With TASK on r2SCAN geometries, we obtain for anatase TiO2 (I41/amd) containing 9.1×10²⁰ cm⁻³ substitutional Cl on O sites (1.56% site fraction) (periodic array of neutral dopants, at the undoped r2SCAN lattice, site symmetry m, no spin-orbit coupling) (remark: the same calculation in HSE06 missed its lab check; another form is close in energy, and other methods may prefer it) an optical effective mass (undoped host with as many electrons in rigid bands) of 0.911 m_e and a unscreened plasma energy (undoped host with as many electrons in rigid bands) of 1.18 eV.

Calculations on Mo-site-doped 2H-MoS2 (P63/mmc) with an atomic ratio Re/(Mo + Re) of 2% (3.7×10²⁰ cm⁻³) (bulk layered crystal, periodic array of neutral dopants, at the undoped r2SCAN+rVV10 lattice, no spin-orbit coupling) with r2SCAN on r2SCAN+rVV10 geometries (remark: the same calculation in HSE06 missed its lab check) yield an optical effective mass (undoped host with as many electrons in rigid bands) of 0.691 m_e and a unscreened plasma energy (undoped host with as many electrons in rigid bands) of 0.858 eV.

Calculations on Si3Ge (P-4m2) with Tl on 2.08% of the Si sites (7.5×10²⁰ cm⁻³) (ordered alloy, periodic array of neutral dopants, site beside 2 Si and 2 Ge, at the undoped r2SCAN lattice, site symmetry mm2, no spin-orbit coupling) with r2SCAN (remark: the same calculation in HSE06 missed its lab check; another form is close in energy, and other methods may prefer it) yield an optical effective mass (undoped host with as many holes in rigid bands) of 0.344 m_e and a unscreened plasma energy (undoped host with as many holes in rigid bands) of 1.74 eV.

Calculations on cubic SrTiO3 (Pm-3m) with Sb on 6.25% of the Ti sites (1.0×10²¹ cm⁻³) (periodic array of neutral dopants, at the undoped r2SCAN lattice, no spin-orbit coupling) with TASK on r2SCAN geometries (remark: the same calculation in HSE06 missed its lab check; forms that distort the whole host were lower) yield an optical effective mass (undoped host with as many electrons in rigid bands) of 0.761 m_e and a unscreened plasma energy (undoped host with as many electrons in rigid bands) of 1.38 eV.

Calculations on Si-substituted α-Ga2O3 (R-3c) ([Si] = 1.3×10²¹ cm⁻³, 3.12% of Ga sites) (periodic array of neutral dopants, at the undoped r2SCAN lattice, no spin-orbit coupling) with LAK on r2SCAN geometries (remark: the same calculation in HSE06 missed its lab check) yield an optical effective mass (undoped host with as many electrons in rigid bands) of 0.438 m_e and a unscreened plasma energy (undoped host with as many electrons in rigid bands) of 2.02 eV.

Calculations on crystalline GaP (F-43m) containing 6.25 Zn_Ga impurities per hundred Ga sites (1.5×10²¹ cm⁻³) (periodic array of neutral dopants, at the undoped r2SCAN lattice, no spin-orbit coupling) with HSE06 on r2SCAN geometries (remark: this method missed its lab check) yield an optical effective mass (undoped host with as many holes in rigid bands) of 0.475 m_e and a unscreened plasma energy (undoped host with as many holes in rigid bands) of 2.12 eV.

Calculations on 2H-MoS2 (P63/mmc) with Sb on 1% of the S sites (3.7×10²⁰ cm⁻³) (bulk layered crystal, periodic array of neutral dopants, at the undoped r2SCAN+rVV10 lattice, no spin-orbit coupling) with r2SCAN on r2SCAN+rVV10 geometries (remark: the same calculation in HSE06 missed its lab check) yield an optical effective mass (undoped host with as many holes in rigid bands) of 0.785 m_e and a unscreened plasma energy (undoped host with as many holes in rigid bands) of 0.805 eV.

Calculations on crystalline AlAs (F-43m) containing 6.25 Te_As impurities per hundred As sites (1.4×10²¹ cm⁻³) (periodic array of neutral dopants, at the undoped r2SCAN lattice, no spin-orbit coupling) with LAK on r2SCAN geometries (remark: the same calculation in HSE06 missed its lab check) yield an optical effective mass (undoped host with as many electrons in rigid bands) of 0.461 m_e and a unscreened plasma energy (undoped host with as many electrons in rigid bands) of 2.02 eV.

With LAK on r2SCAN geometries, we obtain for InAlP2 (P-4m2) with Se on 6.25% of the P sites (1.4×10²¹ cm⁻³) (ordered alloy, periodic array of neutral dopants, at the undoped r2SCAN lattice, no spin-orbit coupling) (remark: the same calculation in HSE06 missed its lab check; the sampled k-points may miss some valleys) an optical effective mass (undoped host with as many electrons in jellium) of 0.490 m_e and a unscreened plasma energy (undoped host with as many electrons in jellium) of 1.96 eV.

Calculations on cubic SrTiO3 (Pm-3m) with H on 4.17% of the O sites (2.1×10²¹ cm⁻³) (periodic array of neutral dopants, at the undoped r2SCAN lattice, no spin-orbit coupling) with r2SCAN (remark: the same calculation in HSE06 missed its lab check) yield an optical effective mass (undoped host with as many electrons in rigid bands) of 0.783 m_e and a unscreened plasma energy (undoped host with as many electrons in rigid bands) of 1.92 eV.

Calculations on Cd-doped InAlP2 (P-4m2, 3.12% of Al sites substituted, 3.4×10²⁰ cm⁻³) (ordered alloy, periodic array of neutral dopants, at the undoped r2SCAN lattice, no spin-orbit coupling) with TASK on r2SCAN geometries (remark: the same calculation in HSE06 missed its lab check) yield an optical effective mass (undoped host with as many holes in jellium) of 0.581 m_e and a unscreened plasma energy (undoped host with as many holes in jellium) of 0.898 eV.

With HSE06 on r2SCAN geometries, we obtain for F-substituted α-Ga2O3 (R-3c) ([F] = 2.6×10²¹ cm⁻³, 4.17% of O sites) (periodic array of neutral dopants, at the undoped r2SCAN lattice, no spin-orbit coupling) (remark: this method missed its lab check) an optical effective mass (undoped host with as many electrons in rigid bands) of 0.513 m_e and a unscreened plasma energy (undoped host with as many electrons in rigid bands) of 2.64 eV.

With TASK on r2SCAN geometries, we obtain for bulk GaP (F-43m) in which 1.56% of the phosphorus sites are occupied by tellurium (impurity density 3.9×10²⁰ cm⁻³) (periodic array of neutral dopants, at the undoped r2SCAN lattice, no spin-orbit coupling) (remark: the same calculation in HSE06 missed its lab check; the sampled k-points may miss some valleys) an optical effective mass (undoped host with as many electrons in jellium) of 0.359 m_e and a unscreened plasma energy (undoped host with as many electrons in jellium) of 1.22 eV.

Calculations on bulk AlP (F-43m) in which 3.12% of the aluminum sites are occupied by beryllium (impurity density 7.6×10²⁰ cm⁻³) (periodic array of neutral dopants, at the undoped r2SCAN lattice, no spin-orbit coupling) with r2SCAN (remark: the same calculation in HSE06 missed its lab check) yield an optical effective mass (undoped host with as many holes in rigid bands) of 0.642 m_e and a unscreened plasma energy (undoped host with as many holes in rigid bands) of 1.28 eV.

With LAK on r2SCAN+rVV10 geometries, we obtain for 2H-MoTe2 (P63/mmc) with Nb on 4.17% of the Mo sites (5.4×10²⁰ cm⁻³) (bulk layered crystal, periodic array of neutral dopants, at the undoped r2SCAN+rVV10 lattice, no spin-orbit coupling) (remark: the same calculation in HSE06 missed its lab check) an optical effective mass (undoped host with as many holes in rigid bands) of 1.18 m_e and a unscreened plasma energy (undoped host with as many holes in rigid bands) of 0.794 eV.

Calculations on crystalline AlSb (F-43m) containing 6.25 Zn_Al impurities per hundred Al sites (1.1×10²¹ cm⁻³) (periodic array of neutral dopants, at the undoped r2SCAN+rVV10 lattice, no spin-orbit coupling) with HSE06 on r2SCAN geometries (remark: this method missed its lab check) yield an optical effective mass (undoped host with as many holes in rigid bands) of 0.437 m_e and a unscreened plasma energy (undoped host with as many holes in rigid bands) of 1.84 eV.